[r2SCAN] tantalum monosulfide (P-6m2), (0001) face: surface energy γ = 0.59 J/m²
[r²SCAN+rVV10] Ga1 I4 Tl1 (P2_1/c): ρ_calc = 5.31 g/cm3, formation energy ΔEcp relative to the most competing phases = -46 meV/atom, cohesive energy of the solid = 2.52 eV/atom
[r2SCAN] Ir1 Nb1 (P4/mmm): enthalpy of formation = -0.59 eV/atom
[r²SCAN, against HSE06's band edges] As32 B32 Ni1 (P-43m), Be replacing B: acceptor charge transition level referenced to the VBM = 0.30 eV, depth of the deepest CTL from the closest band edge = 0.30 eV